DFT results

Q: What does DFT-HSE06 give for a La dopant on a Hf site in zircon-type HfSiO4 (charge +1, spin 1, about C1 symmetry, nucleus: Hf with 8 O at 2.04 to 2.29 Å, 2.08 Å from the atom with the most spin, mean of 2 alike) (remark: the defect's images may have set the spin's place)?
A: The integrated spin magnetization in the atom's Voronoi volume is -0.013 electrons, the PAW-sphere p spin population of the atom is -0.001 electrons and the atomic d spin population ρd (PAW sphere) is -0.013 electrons.

Q: What does RPBE on rescaled r2SCAN geometries give for an additional F atom in a-Ta50C25N25 (in one cell, at the highest saddle of the easiest endless path, with nearby atoms Ta 2.10, Ta 2.19, Ta 2.24, C 2.36, Ta 2.40, Ta 2.57 Å away, without zero-point energy) (remark: not checked against measurements; for H in metallic glasses such barriers are mostly above the measured ones; a learned potential made the glass)?
A: The permeation activation energy (per atom, referenced to gas-phase F2) is -0.68 eV.

Task: estimate the LAK on r2SCAN geometries result for an O atom (bonded to 1 In and 3 Zn; 3.48 Å from the defect) at interstitial H (charge +1; as a hydroxyl; nearest metals Zn at 2.4 Å, In at 2.5 Å, Zn at 2.5 Å, In at 2.6 Å and Zn at 3.0 Å) in amorphous In-Zn oxide (In:Zn = 1:3) (remark: such values missed their lab check; a learned potential made the glass).
Answer: ¹⁷O quadrupolar coupling constant C_Q -1.52 MHz

Task: estimate the r2SCAN molecular dynamics result for one impact of a neutral 50 eV Ar atom on TiN(100) surface without adsorbates (incident at 75° from the normal, on a line that passes 1.63 Å from N at the top and 1.45 Å from Ti 0.2 Å below the top, slab at 0 K, depths below the host's highest atom, negative above it) (remark: one trajectory, not a mean).
Answer: projectile KE after 0.8 fs 50.02 eV, projectile KE after 5 fs 49.98 eV, projectile KE after 9.2 fs 49.91 eV, projectile KE after 13.4 fs 49.90 eV, projectile KE after 17.6 fs 49.83 eV and projectile KE after 21.8 fs 49.78 eV